compound	space group	method	shear modulus μ [GPa]	Young's modulus E [GPa]
KPaO3 (potassium protactinium oxide)	Pm-3m	r2SCAN+rVV10	68	177